Calculated properties

NaAuF4 (I4/mcm) by GGA-PBEsol -> E_form -1.7 eV atom⁻¹
Cu4SiP (#166) by PET-OMat-S (machine-learned potential) -> E_form 0.0 eV atom⁻¹